| crystal | symmetry | case | functional | remark | result |
|---|---|---|---|---|---|
| orthorhombic F3 K1 Li2 | Immm | (010) plane strained biaxially by +1.6% | evGW0@PBEsol | - | computed smallest valence-to-conduction band gap at the same k-point 11.61 eV |
| Nowotny–Juza LiCdP | - | - | DFT-r2SCAN | - | ΔEf -0.58 eV atom⁻¹ |
| orthorhombic Ga1 V1 | Cmmm | - | DFT (LDA) | without LO-TO splitting | highest Γ-point phonon frequency 294 cm⁻¹ |
| rhombohedral Al4 Co1 Rh2 | R-3m | - | MACE-MPA-0 (machine-learned potential) | - | ΔEf -0.77 eV atom⁻¹ |